First-principles data

With r²SCAN, we obtain for the La–Ge complex (LaAl–GeAl) in sapphire (Al₂O₃) (defect charge of -1) (remark: such values missed their lab check, which had only other elements) an initial-state Al 2p binding-energy shift from the perfect crystal (one atom 2.4 Å from the defect's centre) of -0.47 eV, an initial-state Al 2p binding-energy shift from the perfect crystal (one atom 4.1 Å from the defect's centre) of -0.52 eV and an initial-state Al 2p binding-energy shift from the perfect crystal (one atom 4.3 Å from the defect's centre) of -0.52 eV.
With r²SCAN, we obtain for Hf on Al's site next to interstitial N in wurtzite AlN (P63mc) (charge 0) (remark: such values missed their lab check, which had only other elements) an initial-state Al 2p binding-energy shift from the perfect crystal (one atom 5.8 Å from the defect's centre) of 0.33 eV.